DFT results

HSE06 gives Sc2HfZr3Al6 (C2) (remark: doubtful: it includes the strain energy of another functional's geometry) an energy relative to the Imm2 order with 33% unlike pairs of -4.343 meV/atom.